According to DFT-r2SCAN, a substitutional Cd impurity at the Al site in vanadium aluminum carbide (P63/mmc) has an atomic magnetic moment of cadmium of 0 μB, a V_rel of 5.4 Å3, a shortest Cd-V interatomic distance of 2.77 Å and a shortest Cd-Al interatomic distance of 2.89 Å.